First-principles data

PBEsol on HSE06 geometries run on monoclinic zirconium oxide (space group P21/c), Ti–Ca defect pair (Ti_Zr–Ca_Zr), charge -1, spin 1/2, about C1 symmetry, nucleus: O with 3 Zr at 2.06 to 2.15 Å, 2.74 Å from the atom with the most spin (remark: this charge is never the stable one) finished: isotropic hyperfine interaction with the oxygen-17 nucleus = -2.77 MHz, A_dip(¹⁷O) (A∥ = A_iso + 2A_dip) = -4.93 MHz, ¹⁷O NQCC = -0.38 MHz, integrated spin magnetization in the atom's Voronoi volume = 0.030 electrons
r2SCAN on HSE06 geometries run on HfO2 (space group Pca21), Ti on Hf's site next to interstitial O, charge +1, spin 1/2, about C1 symmetry, nucleus: O with 3 Hf at 2.06 to 2.14 Å, 2.59 Å from the atom with the most spin (remark: this charge is never the stable one; the electron may be partly the host's own; in a test radical the isotropic part was over 25% off the all-electron value) finished: isotropic hyperfine interaction with the oxygen-17 nucleus = -6.76 MHz, A_dip(¹⁷O) (A∥ = A_iso + 2A_dip) = -4.80 MHz
r2SCAN on HSE06 geometries run on θ-Al2O3 (space group C2/m), Ga on Al's site next to a vacancy of O, charge +1, spin 1/2, on the Al site with 4 O at a mean 1.77 Å and the O site with 3 Al at a mean 1.83 Å, about Cs symmetry, nucleus: O with 3 Al at 1.75 to 1.89 Å, 3.12 Å from the atom with the most spin, mean of 2 alike (remark: this charge is never the stable one; in a test radical the isotropic part was over 25% off the all-electron value) finished: isotropic hyperfine interaction with the oxygen-17 nucleus = -10.6 MHz, A_dip(¹⁷O) (A∥ = A_iso + 2A_dip) = -3.10 MHz